With optB88-vdW//rev-vdW-DF2, we obtain for Ta(NH2)F2* dissociation into TaF2* + NH2* on the nitrogen-terminated (10-11) surface of ε-TaN (remark: this method puts whole depositions too far uphill) an energy of reaction with all species adsorbed separately of -0.26 eV.
Calculations on an O atom (bonded to 2 In and 2 Zn; 3.26 Å from the defect) at interstitial H (charge +1; as a hydroxyl; nearest metals Zn at 2.4 Å, In at 2.5 Å, Zn at 2.8 Å, Zn at 2.9 Å and Ga at 3.2 Å) in amorphous InGaZnO4 of low density (4.75 g/cm³) with r2SCAN (remark: such values missed their lab check; a learned potential made the glass; includes a lasting rearrangement of the glass) yield a nuclear quadrupole coupling constant C_Q of ¹⁷O of -2.69 MHz and an electric field gradient asymmetry parameter of 0.56.
With r²SCAN+rVV10, we obtain for hexafluorobutadiene adsorbed on bare monoclinic HfO2(-111) (undissociated, 0.76 molecules/nm²) (remark: not checked against measurements; at best metastable, as a reacted form is lower in r2SCAN+rVV10) an adsorption energy (negative if bound) of -2.05 eV.
Calculations on the reactant complex of the gas-phase protolysis WH2Cp2 + HCl → WHCp2Cl + H2 (singlet spin state) with r²SCAN-D4//ωB97X-D3(BJ) (remark: not checked against measurements) yield a H − H(separated reactants) at 298 K of -37.3 kJ mol⁻¹.
Calculations on BHOC(CF3)(CHC(CF3)(O)) adsorbed on Rh(211) with r²SCAN+rVV10//rev-vdW-DF2 (remark: the same calculation in rev-vdW-DF2 missed its lab check; some starts fell apart, so it may be short-lived; the slab's lower magnetic state isn't used) yield a formation energy with respect to gaseous BH3, H2O, CH4, HF and H2 of 5.67 eV.
Calculations on the gas-phase dissociation Fe(NO)⁺ → Fe⁺ + NO with ωB97M-V//ωB97X-D3(BJ) (remark: not checked against measurements; spin-contaminated; a ground state's spin is unsure) yield an energy of dissociation at 0 K of 1.79 eV.
Calculations on aqueous Si-N scission with OH⁻ as the etching species (Si(CH3)(NH2)2-NHSiH3 cluster for SiCN) (extra explicit waters: 3, etchant: 1 M, mechanism: associative, path: alternative to the lowest found) with LC-ωPBE-D3(BJ)/SMD//B3LYP-D4 (remark: this method missed its lab check; ωB97M-V's Si-N barriers are far below those from measured etch rates) yield a Δ‡G at 25 °C (greatest increase from the reactants or any preceding local minimum) of 79.1 kJ mol⁻¹.
With r2SCAN, we obtain for o-Hf0.75Zr0.25O2 (Pca2₁, polar) with 4.69% of O sites vacant and uncompensated (zero stress, one Hf24Zr8O61 special quasirandom structure (SQS)) (remark: not checked against measurements) a one third of the trace of the static dielectric tensor at fixed strain of 23.4, an average high-frequency dielectric constant ε∞ of 5.50, a static k value along the long a-axis at fixed strain of 20.2, an ε22(0), electronic plus ionic, at fixed strain of 25.1 and a clamped static relative permittivity along the polar axis c of 24.9.